In$_5$Al$_2$As$_7$ (I$\bar{4}$m2, tetragonal), neutral vacancy on the As sublattice (site 3 of 4), 28-atom cell; HSE06 (remark: doubtful); total spin magnetic moment of the cell: 0.250 μB; highest spin magnetic moment among all atomic sites: 0.040 μB
Cd$_2$SnSiO$_6$ (R3, rhombohedral), Al on the Sn site, 1 in 4; r2SCAN; unit-cell edge length a: 5.163 Å; c lattice constant: 14.81 Å; doped-site bond distance d$_{avg}$, averaged over the 6 nearest neighbours: 1.934 Å; per-atom volume change ΔV/V$_0$: -1.910 %
AgCuAl$_2$Te$_4$ (I$\bar{4}$2m, tetragonal), (100) surface, 6.1 Å film; HSE06; calculated minimum direct band gap: 1.480 eV
BeZnGe$_2$As$_4$ (I$\bar{4}$, tetragonal), (100) surface, 8.3 Å film; HSE06; surface energy per unit area: 1.02 J/m2